Computed values

RhSi (rhodium silicide) in Pnma, orthorhombic, one H atom captured by the Si monovacancy, H coordination: 3 Rh, incl. E_f(V_Si) vs. elemental Si, H source: H2 gas | PBEsol on rescaled r2SCAN geometries (remark: not checked against measurements) | heat of solution without zero-point correction 2.62 eV | zero-point-corrected dissolution energy (zero-point term from r²SCAN) 2.65 eV
Ce-doped o-ZrO2 (Pca2₁) at 6.25% of the cation sites, with the dopants layered in successive adjacent cation planes perpendicular to b, stress-free conditions, Zr30Ce2O64 computational cell, concerted polarization reversal of the whole cell via the tetragonal state | r2SCAN+rVV10 | mean anion–cation relative displacement 0.561 Å | path-averaged Z* per anion -1.96 e
substitutional Zr at a top-layer Al site of the Al-terminated θ-CuAl2(001) surface | RPBE on rescaled rev-vdW-DF2 geometries (remark: the same calculation in rev-vdW-DF2 missed its lab check on pure metals) | energy to replace one aluminum atom with zirconium using the elemental solids as reservoirs -0.20 eV | E_segr from a like site at 4.7 Å depth to this site (negative if exothermic) 0.31 eV
amorphous In-Ga-Zn-O (In:Ga:Zn = 1:1:2), Zn atom (with a share of the trapped electrons; neighbours O at 1.95, 2.03 and 2.03 Å; nearest metal Zn at 2.40 Å; 1.72 Å from the defect) at an O vacancy (charge 0; the missing O was bonded to 1 In, 1 Ga and 2 Zn; nearest metals Zn at 1.6 Å, Zn at 1.7 Å, In at 2.1 Å, Ga at 2.9 Å and Ga at 3.7 Å) | r2SCAN meta-GGA (remark: a learned potential made the glass; includes a lasting rearrangement of the glass) | defect-induced increase in the s-electron population of the atom's sphere 0.05
InP (indium phosphide), Ti_In, defect charge +1, carrier-phonon scattering not included | HSE06 (partly with r2SCAN force constants) + T-matrix and Boltzmann transport (remark: the same calculation in r2SCAN missed its lab check on dopants that give free carriers; the defect's scattering is probably a little low) | defect density threshold for 10% suppression of κ_ph at T = 300 K 4.8e+18 cm⁻³ | defect density threshold for 50% suppression of κ_ph at T = 300 K 6.2e+19 cm⁻³
bare (0001) surface of α-Al2O3, surface Al atom (bonded to 3 O, and to Cl of the adsorbate; 0.4 Å above the adsorbate-free surface's top heavy atom; one of 3 alike) beside intact adsorbed AlCl3, 0.73 nm⁻² coverage | r2SCAN ΔSCF on r2SCAN+rVV10 geometries (remark: its lab check passed, but had no case like this; its calibration, in a metal, may not carry over) | BE(Al 2p3/2) relative to E_vac of the surface prior to adsorption (single-line experimental calibration) 79.13 eV
H-covered Ge(110), reaction SiH3(g) + H* → SiH4(g) (abstraction by a radical) at a surface Ge atom, lateral cell area of 1.36 nm² | rev-vdW-DF2//r2SCAN+rVV10 (remark: not checked against measurements) | energy change on going from the separated reactants to the separated products -0.95 eV | reaction energy excluding product desorption (separated reactants to adsorbed products) -1.10 eV | E_des of the gaseous product 0.15 eV
Ga vacancy near the a-HfO2/a-InGa3Zn2O8 heterojunction, at a depth of 3.0 Å in amorphous InGa3Zn2O8 from interface 1 | TASK (remark: one site in one model; includes a wider rearrangement of the stack; the same calculation in HSE06 missed its lab check) | (0/-3) charge transition level above the a-InGa3Zn2O8 VBM 1.30 eV
amorphous SiO2 with 4.1 OH per nm², bis(acetylacetonato)dicarbonylruthenium adsorbed on a full inhibitor layer of acetic acid (bound by AcOH + OH* → C2H3O2* + H2O; 3.4 per nm²), less one molecule per cell,, 1.45 nm² cell | rev-vdW-DF2//r2SCAN+rVV10 (remark: not checked against measurements; one patch of a glass that a learned potential made; the slab has a lower form) | energy change on adsorption of the intact molecule (negative if bound) -0.90 eV
aqueous conversion of [Ce(C2HO4)(H2O)7]²⁺ (capped square antiprismatic, doublet, ligand bound by 2 carboxyl O, protonated at carboxyl O) to [Ce(C2HO4)(H2O)6]²⁺ (dodecahedral, doublet, ligand bound by 2 carboxyl O, protonated at carboxyl O), balanced by liquid water; ligand, in any protonation state: oxalate | ωB97M-V/SMD//B3LYP-D4 with 12 explicit outer waters and a learned potential's vibrations (remark: not checked against measurements; unsure by about 10 kJ/mol) | ΔG° at 25 °C 11.0 kJ/mol
aqueous-phase ligand exchange [Cu(CH2N5)(H2O)] + CH2N5⁻ ⇌ [Cu(CH2N5)2]⁻ + H2O, ligand, in any protonation state: 5-aminotetrazolate | r2SCAN-D4/SMD//B3LYP-D4 with 12 explicit outer waters (remark: the same calculation in ωB97M-V/SMD missed its lab check; the method's mean absolute error on like measurements is 1.9 log units) | log10 of the complex formation constant at 25 °C 7.0
Σ39 (111) twist grain boundary in fcc Rh | LAK + Landauer transport (remark: the same calculation in r2SCAN missed its lab check) | area-normalized resistance 0.289 fΩ m² | R̄ 39.2 % | Landauer G/A 1.357 ×10¹⁵ S/m²